Computed values

compound & symmetry & case & method & mean nearest-neighbour distance [Å] & height difference between the highest and lowest nuclei in the film [Å] & minimum nearest-neighbour distance [Å] \\
\hline
LaIrAl2 & R3m & (11-20) surface, 8.7 Å film & DFT-r2SCAN & 2.590 & 6.764 & 2.481 \\